Relaxed structures from a DFT study of SiCl4 adsorbed on Si-terminated Mo3Si(110) precovered with 11.8 N per nm²

They can include metastable forms and reference structures, such as a clean host or a free molecule. Learned potentials proposed many of the starting structures, and made any amorphous part.

A slab (Cl4Mo48N16Si25), relaxed in rev-vdW-DF2 with the first 32 atoms held:
93
Lattice="11.9807 0 0 -3.9936 11.2955 0 0 0 25" pbc="T T F"
Si 5.99 0 6
Si 9.984 1.412 6
Si 1.997 2.824 6
Si 5.99 4.236 6
Si -1.997 5.648 6
Si 1.997 7.06 6
Si 5.99 8.472 6
Si -1.997 9.884 6
Mo 0.499 0.706 6.865
Mo 3.494 0.706 6.865
Mo -0.499 3.53 6.865
Mo 8.486 3.53 6.865
Mo 4.493 6.354 6.865
Mo 7.488 6.354 6.865
Mo 0.499 9.178 6.865
Mo 3.494 9.178 6.865
Mo 7.987 0.706 7.729
Mo 5.99 2.118 7.729
Mo 3.994 3.53 7.729
Mo 1.997 4.942 7.729
Mo 0 6.354 7.729
Mo -1.997 7.766 7.729
Mo 7.987 9.178 7.729
Mo 5.99 10.589 7.729
Mo 1.498 2.118 8.594
Mo 10.483 2.118 8.594
Mo 6.489 4.942 8.594
Mo 9.485 4.942 8.594
Mo 2.496 7.766 8.594
Mo 5.491 7.766 8.594
Mo -1.498 10.589 8.594
Mo 1.498 10.589 8.594
Si 3.985 1.459 9.427
Si 7.964 2.766 9.39
Si 3.911 5.642 9.44
Si 7.985 7.065 9.442
Si 4.049 9.898 9.382
Si 7.958 11.247 9.427
Si 0.006 4.306 9.528
Si 0.003 8.453 9.512
Mo 6.55 0.747 10.325
Mo 5.464 3.466 10.334
Mo 9.477 0.597 10.384
Mo -1.486 6.403 10.363
Mo -2.488 9.087 10.376
Mo 2.53 3.601 10.517
Mo 1.446 6.319 10.529
Mo 6.633 9.147 10.615
Mo 1.961 0.71 10.977
Mo -0.09 2.179 11.031
Mo 7.927 4.867 11.03
Mo 5.953 6.253 11.031
Mo 4.069 7.854 11.004
Mo 2.053 9.235 11.024
Mo 9.772 3.413 11.075
Mo 0.044 10.729 11.052
N 8.263 9.172 12.007
Mo 4.449 2.171 12.103
Mo 3.701 5.246 12.072
Mo 4.399 10.533 12.147
Mo 7.376 2.15 12.169
Mo 8.511 7.24 12.265
Mo 7.635 11.009 12.306
Mo -0.195 4.854 12.405
N -1.542 6.536 12.39
N 5.292 8.765 12.441
Mo -0.35 8.209 12.479
N 0.941 6.504 12.576
N 2.909 3.462 12.844
Si 1.65 2.298 12.905
Si 2.408 7.389 12.946
Si 6.469 4.552 13.113
Si 1.902 10.713 13.073
N 4.387 0.244 13.194
N 1.553 0.553 13.248
Si 10.59 1.87 13.232
N 9.177 2.808 13.239
N 0.039 2.935 13.228
N 8.088 5.325 13.212
N 5.406 5.929 13.19
N 1.578 8.957 13.177
Si 6.218 7.531 13.315
Si -1.146 10.723 13.285
N 7.363 0.238 13.431
N 5.991 2.956 13.47
Si 9.594 4.5 13.548
N 10.632 0.247 13.757
N -1.193 9.124 13.843
Cl 4.027 8.241 15.977
Cl 3.832 4.904 16.105
Cl 1.059 6.745 16.126
Si 2.999 6.643 16.747
Cl 3.072 6.74 18.776

A slab (Cl4Mo48N16Si25), relaxed in rev-vdW-DF2 with the first 32 atoms held:
93
Lattice="11.9807 0 0 -3.9936 11.2955 0 0 0 25" pbc="T T F"
Si 5.99 0 6
Si 9.984 1.412 6
Si 1.997 2.824 6
Si 5.99 4.236 6
Si -1.997 5.648 6
Si 1.997 7.06 6
Si 5.99 8.472 6
Si -1.997 9.884 6
Mo 0.499 0.706 6.865
Mo 3.494 0.706 6.865
Mo -0.499 3.53 6.865
Mo 8.486 3.53 6.865
Mo 4.493 6.354 6.865
Mo 7.488 6.354 6.865
Mo 0.499 9.178 6.865
Mo 3.494 9.178 6.865
Mo 7.987 0.706 7.729
Mo 5.99 2.118 7.729
Mo 3.994 3.53 7.729
Mo 1.997 4.942 7.729
Mo 0 6.354 7.729
Mo -1.997 7.766 7.729
Mo 7.987 9.178 7.729
Mo 5.99 10.589 7.729
Mo 1.498 2.118 8.594
Mo 10.483 2.118 8.594
Mo 6.489 4.942 8.594
Mo 9.485 4.942 8.594
Mo 2.496 7.766 8.594
Mo 5.491 7.766 8.594
Mo -1.498 10.589 8.594
Mo 1.498 10.589 8.594
Si 3.986 1.46 9.427
Si 7.963 2.766 9.39
Si 3.912 5.641 9.44
Si 7.985 7.064 9.443
Si 4.048 9.898 9.383
Si 7.958 11.247 9.427
Si 0.007 4.307 9.529
Si 0.003 8.452 9.513
Mo 6.549 0.747 10.325
Mo 5.463 3.469 10.335
Mo 9.478 0.597 10.384
Mo -1.485 6.402 10.366
Mo -2.489 9.086 10.374
Mo 2.528 3.6 10.518
Mo 1.449 6.321 10.532
Mo 6.632 9.146 10.613
Mo 1.961 0.711 10.976
Mo -0.087 2.18 11.032
Mo 7.928 4.869 11.029
Mo 5.953 6.255 11.036
Mo 4.066 7.851 11.002
Mo 2.053 9.233 11.026
Mo 9.775 3.414 11.072
Mo 0.044 10.729 11.051
N 8.263 9.169 12.006
Mo 4.445 2.171 12.104
Mo 3.701 5.247 12.071
Mo 4.399 10.529 12.145
Mo 7.376 2.15 12.168
Mo 8.511 7.238 12.264
Mo 7.634 11.006 12.304
Mo -0.188 4.853 12.408
N -1.539 6.536 12.393
N 5.294 8.76 12.433
Mo -0.349 8.208 12.48
N 0.947 6.509 12.573
N 2.902 3.464 12.842
Si 1.652 2.291 12.922
Si 2.414 7.393 12.971
Si 6.469 4.55 13.107
Si 1.899 10.719 13.069
N 4.383 0.247 13.195
N 1.547 0.541 13.234
Si 10.587 1.864 13.23
N 9.176 2.806 13.237
N 0.037 2.925 13.218
N 8.088 5.324 13.212
N 5.406 5.927 13.191
N 1.577 8.962 13.181
Si 6.217 7.533 13.328
Si -1.146 10.717 13.28
N 7.363 0.24 13.425
N 5.993 2.954 13.466
Si 9.593 4.498 13.543
N 10.633 0.244 13.757
N -1.193 9.121 13.846
Cl 0.952 5.301 15.829
Cl 2.114 2.199 16.102
Cl 4.224 4.779 16.192
Si 2.374 4.137 16.716
Cl 2.147 4.212 18.734

A slab (Cl4Mo48N16Si25), relaxed in rev-vdW-DF2 with the first 32 atoms held:
93
Lattice="11.9807 0 0 -3.9936 11.2955 0 0 0 25" pbc="T T F"
Si 5.99 0 6
Si 9.984 1.412 6
Si 1.997 2.824 6
Si 5.99 4.236 6
Si -1.997 5.648 6
Si 1.997 7.06 6
Si 5.99 8.472 6
Si -1.997 9.884 6
Mo 0.499 0.706 6.865
Mo 3.494 0.706 6.865
Mo -0.499 3.53 6.865
Mo 8.486 3.53 6.865
Mo 4.493 6.354 6.865
Mo 7.488 6.354 6.865
Mo 0.499 9.178 6.865
Mo 3.494 9.178 6.865
Mo 7.987 0.706 7.729
Mo 5.99 2.118 7.729
Mo 3.994 3.53 7.729
Mo 1.997 4.942 7.729
Mo 0 6.354 7.729
Mo -1.997 7.766 7.729
Mo 7.987 9.178 7.729
Mo 5.99 10.589 7.729
Mo 1.498 2.118 8.594
Mo 10.483 2.118 8.594
Mo 6.489 4.942 8.594
Mo 9.485 4.942 8.594
Mo 2.496 7.766 8.594
Mo 5.491 7.766 8.594
Mo -1.498 10.589 8.594
Mo 1.498 10.589 8.594
Si 3.985 1.459 9.427
Si 7.964 2.766 9.39
Si 3.911 5.642 9.441
Si 7.985 7.065 9.442
Si 4.049 9.898 9.382
Si 7.958 11.247 9.427
Si 0.006 4.306 9.528
Si 0.003 8.453 9.512
Mo 6.55 0.747 10.325
Mo 5.464 3.466 10.334
Mo 9.478 0.597 10.384
Mo -1.486 6.403 10.363
Mo -2.488 9.087 10.376
Mo 2.53 3.601 10.517
Mo 1.446 6.319 10.529
Mo 6.633 9.147 10.616
Mo 1.961 0.71 10.978
Mo -0.09 2.179 11.031
Mo 7.927 4.867 11.03
Mo 5.954 6.253 11.032
Mo 4.069 7.853 11.004
Mo 2.054 9.235 11.024
Mo 9.772 3.413 11.074
Mo 0.045 10.729 11.052
N 8.263 9.172 12.008
Mo 4.449 2.171 12.103
Mo 3.702 5.247 12.072
Mo 4.399 10.533 12.147
Mo 7.377 2.15 12.169
Mo 8.51 7.24 12.265
Mo 7.636 11.009 12.307
Mo -0.195 4.853 12.405
N -1.542 6.536 12.39
N 5.292 8.765 12.441
Mo -0.35 8.209 12.479
N 0.94 6.504 12.575
N 2.908 3.462 12.843
Si 1.649 2.298 12.905
Si 2.408 7.389 12.945
Si 6.469 4.552 13.113
Si 1.902 10.713 13.073
N 4.387 0.244 13.194
N 1.553 0.553 13.248
Si 10.59 1.869 13.232
N 9.177 2.808 13.239
N 0.039 2.935 13.228
N 8.088 5.325 13.213
N 5.406 5.929 13.19
N 1.578 8.956 13.177
Si 6.219 7.532 13.316
Si -1.146 10.723 13.285
N 7.363 0.238 13.431
N 5.991 2.956 13.47
Si 9.594 4.5 13.548
N 10.633 0.247 13.758
N -1.193 9.124 13.843
Cl 4.022 8.217 15.987
Cl 3.861 4.879 16.108
Cl 1.069 6.689 16.112
Si 3.006 6.608 16.747
Cl 3.062 6.702 18.776

A slab (Cl4Mo48N16Si25), relaxed in rev-vdW-DF2 with the first 32 atoms held:
93
Lattice="11.9807 0 0 -3.9936 11.2955 0 0 0 25" pbc="T T F"
Si 5.99 0 6
Si 9.984 1.412 6
Si 1.997 2.824 6
Si 5.99 4.236 6
Si -1.997 5.648 6
Si 1.997 7.06 6
Si 5.99 8.472 6
Si -1.997 9.884 6
Mo 0.499 0.706 6.865
Mo 3.494 0.706 6.865
Mo -0.499 3.53 6.865
Mo 8.486 3.53 6.865
Mo 4.493 6.354 6.865
Mo 7.488 6.354 6.865
Mo 0.499 9.178 6.865
Mo 3.494 9.178 6.865
Mo 7.987 0.706 7.729
Mo 5.99 2.118 7.729
Mo 3.994 3.53 7.729
Mo 1.997 4.942 7.729
Mo 0 6.354 7.729
Mo -1.997 7.766 7.729
Mo 7.987 9.178 7.729
Mo 5.99 10.589 7.729
Mo 1.498 2.118 8.594
Mo 10.483 2.118 8.594
Mo 6.489 4.942 8.594
Mo 9.485 4.942 8.594
Mo 2.496 7.766 8.594
Mo 5.491 7.766 8.594
Mo -1.498 10.589 8.594
Mo 1.498 10.589 8.594
Si 4.004 1.446 9.418
Si 7.987 2.769 9.4
Si 3.924 5.644 9.441
Si 7.983 7.077 9.441
Si 4.037 9.9 9.39
Si 7.954 11.26 9.43
Si -0.013 4.312 9.49
Si -0.018 8.458 9.492
Mo 6.562 0.746 10.315
Mo 5.501 3.454 10.329
Mo 9.487 0.604 10.401
Mo 2.572 3.546 10.42
Mo -1.484 6.434 10.38
Mo -2.524 9.108 10.392
Mo 1.458 6.266 10.531
Mo 6.589 9.166 10.613
Mo 1.943 0.741 10.99
Mo -0.078 2.228 11.033
Mo 7.931 4.886 11.022
Mo 5.935 6.255 11.007
Mo 4.043 7.858 11.018
Mo 1.984 9.212 11.028
Mo 9.794 3.437 11.11
Mo 0.019 10.753 11.061
N 8.203 9.218 12.016
Mo 4.497 2.159 12.095
Mo 3.58 5.165 12.104
Mo 4.342 10.52 12.133
Mo 7.403 2.131 12.17
Mo 8.429 7.274 12.262
Mo 7.628 11.067 12.349
N -1.592 6.609 12.443
N 5.292 8.798 12.428
Mo -0.272 5.108 12.467
Mo -0.519 8.305 12.495
N 1.651 5.866 12.668
Si 2.392 7.443 12.84
Si 1.614 2.354 12.948
N 2.983 3.36 12.874
Si 6.411 4.527 13.046
N 5.314 5.889 13.128
Si 1.86 10.647 13.098
N 4.389 0.252 13.224
N 1.551 0.614 13.249
N 8.012 5.336 13.194
N 1.438 8.879 13.206
Si 10.65 1.966 13.28
N 9.184 2.827 13.255
N 0.063 3.072 13.254
Si 6.139 7.508 13.307
Si -1.159 10.786 13.314
N 7.33 0.166 13.458
N 6.017 2.922 13.467
Si 9.513 4.526 13.582
N 10.713 0.351 13.827
N -1.301 9.194 13.89
Cl 3.773 8.18 15.946
Cl 3.526 4.86 16.012
Cl 0.782 6.74 16.091
Si 2.719 6.593 16.704
Cl 2.813 6.648 18.733

A slab (Cl4Mo48N16Si25), relaxed in rev-vdW-DF2 with the first 32 atoms held:
93
Lattice="11.9807 0 0 -3.9936 11.2955 0 0 0 25" pbc="T T F"
Si 5.99 0 6
Si 9.984 1.412 6
Si 1.997 2.824 6
Si 5.99 4.236 6
Si -1.997 5.648 6
Si 1.997 7.06 6
Si 5.99 8.472 6
Si -1.997 9.884 6
Mo 0.499 0.706 6.865
Mo 3.494 0.706 6.865
Mo -0.499 3.53 6.865
Mo 8.486 3.53 6.865
Mo 4.493 6.354 6.865
Mo 7.488 6.354 6.865
Mo 0.499 9.178 6.865
Mo 3.494 9.178 6.865
Mo 7.987 0.706 7.729
Mo 5.99 2.118 7.729
Mo 3.994 3.53 7.729
Mo 1.997 4.942 7.729
Mo 0 6.354 7.729
Mo -1.997 7.766 7.729
Mo 7.987 9.178 7.729
Mo 5.99 10.589 7.729
Mo 1.498 2.118 8.594
Mo 10.483 2.118 8.594
Mo 6.489 4.942 8.594
Mo 9.485 4.942 8.594
Mo 2.496 7.766 8.594
Mo 5.491 7.766 8.594
Mo -1.498 10.589 8.594
Mo 1.498 10.589 8.594
Si 4.004 1.447 9.418
Si 7.987 2.769 9.4
Si 3.924 5.644 9.441
Si 7.983 7.077 9.441
Si 4.037 9.9 9.39
Si 7.954 11.261 9.43
Si -0.013 4.312 9.49
Si -0.018 8.458 9.492
Mo 6.562 0.746 10.315
Mo 5.501 3.454 10.329
Mo 9.487 0.604 10.401
Mo 2.572 3.546 10.419
Mo -1.484 6.434 10.38
Mo -2.524 9.108 10.392
Mo 1.458 6.266 10.531
Mo 6.589 9.166 10.613
Mo 1.943 0.742 10.99
Mo -0.077 2.228 11.034
Mo 7.931 4.886 11.022
Mo 5.935 6.255 11.007
Mo 4.043 7.858 11.018
Mo 1.984 9.212 11.028
Mo 9.794 3.437 11.109
Mo 0.019 10.754 11.061
N 8.203 9.218 12.016
Mo 4.497 2.159 12.096
Mo 3.58 5.165 12.105
Mo 4.341 10.52 12.133
Mo 7.403 2.131 12.17
Mo 8.429 7.274 12.261
Mo 7.628 11.067 12.35
N -1.593 6.609 12.443
N 5.292 8.798 12.427
Mo -0.272 5.108 12.467
Mo -0.519 8.305 12.495
N 1.651 5.865 12.667
Si 2.392 7.442 12.839
Si 1.614 2.355 12.948
N 2.983 3.361 12.876
Si 6.411 4.527 13.045
N 5.314 5.889 13.127
Si 1.86 10.646 13.098
N 4.39 0.252 13.224
N 1.551 0.615 13.249
N 8.012 5.336 13.194
N 1.438 8.879 13.207
Si 10.65 1.966 13.28
N 9.184 2.827 13.256
N 0.063 3.072 13.254
Si 6.139 7.508 13.307
Si -1.159 10.787 13.313
N 7.33 0.165 13.458
N 6.017 2.922 13.468
Si 9.513 4.526 13.582
N 10.713 0.351 13.827
N -1.3 9.195 13.89
Cl 3.772 8.204 15.938
Cl 3.574 4.881 16.036
Cl 0.801 6.719 16.087
Si 2.738 6.609 16.708
Cl 2.825 6.686 18.736

A slab (Mo48N16Si24), relaxed in rev-vdW-DF2 with the first 32 atoms held:
88
Lattice="11.9807 0 0 -3.9936 11.2955 0 0 0 25" pbc="T T F"
Si 5.99 0 6
Si 9.984 1.412 6
Si 1.997 2.824 6
Si 5.99 4.236 6
Si -1.997 5.648 6
Si 1.997 7.06 6
Si 5.99 8.472 6
Si -1.997 9.884 6
Mo 0.499 0.706 6.865
Mo 3.494 0.706 6.865
Mo -0.499 3.53 6.865
Mo 8.486 3.53 6.865
Mo 4.493 6.354 6.865
Mo 7.488 6.354 6.865
Mo 0.499 9.178 6.865
Mo 3.494 9.178 6.865
Mo 7.987 0.706 7.729
Mo 5.99 2.118 7.729
Mo 3.994 3.53 7.729
Mo 1.997 4.942 7.729
Mo 0 6.354 7.729
Mo -1.997 7.766 7.729
Mo 7.987 9.178 7.729
Mo 5.99 10.589 7.729
Mo 1.498 2.118 8.594
Mo 10.483 2.118 8.594
Mo 6.489 4.942 8.594
Mo 9.485 4.942 8.594
Mo 2.496 7.766 8.594
Mo 5.491 7.766 8.594
Mo -1.498 10.589 8.594
Mo 1.498 10.589 8.594
Si 3.986 1.459 9.427
Si 7.964 2.766 9.389
Si 3.912 5.642 9.44
Si 7.984 7.064 9.444
Si 4.047 9.898 9.382
Si 7.958 11.246 9.426
Si 0.007 4.309 9.53
Si 0.004 8.451 9.513
Mo 6.55 0.746 10.324
Mo 5.465 3.468 10.333
Mo 9.478 0.596 10.382
Mo -1.485 6.404 10.365
Mo -2.488 9.087 10.375
Mo 2.53 3.602 10.516
Mo 1.451 6.321 10.538
Mo 6.633 9.145 10.613
Mo 1.96 0.71 10.976
Mo -0.09 2.18 11.028
Mo 7.928 4.869 11.03
Mo 5.952 6.253 11.037
Mo 4.067 7.851 11.002
Mo 2.053 9.233 11.025
Mo 9.772 3.413 11.073
Mo 0.044 10.728 11.05
N 8.262 9.17 12.006
Mo 4.447 2.169 12.101
Mo 3.701 5.243 12.074
Mo 4.401 10.53 12.146
Mo 7.378 2.151 12.168
Mo 8.509 7.239 12.263
Mo 7.637 11.009 12.305
Mo -0.193 4.856 12.403
N -1.54 6.537 12.391
N 5.296 8.761 12.431
Mo -0.349 8.208 12.483
N 0.949 6.503 12.593
N 2.91 3.46 12.845
Si 1.65 2.298 12.902
Si 2.413 7.398 12.965
Si 6.471 4.554 13.115
Si 1.902 10.72 13.067
N 4.386 0.248 13.191
N 1.552 0.554 13.246
Si 10.591 1.869 13.23
N 9.178 2.808 13.237
N 0.039 2.936 13.223
N 8.09 5.324 13.213
N 5.405 5.926 13.197
N 1.577 8.965 13.18
Si 6.216 7.533 13.325
Si -1.146 10.727 13.284
N 7.365 0.242 13.424
N 5.994 2.955 13.46
Si 9.596 4.5 13.546
N 10.634 0.247 13.754
N -1.194 9.129 13.84
